DFT results

1. rhombohedral FeInZn3O6 (No. 160): PET-OMat-S (machine-learned potential) volume 12.4 Å³/atom
2. monoclinic FeLiI4 (No. 10), ferromagnetic (010) sheets with alternating magnetization: r2SCAN+rVV10 volume 31.9 Å³/atom